Crystal, Symmetry, Functional, Remark, Magnetization M [μB per atom]
copper scandium titanium sulfide Cu2ScTiS4, #156, r²SCAN, the magnetic order is undecided, 0.12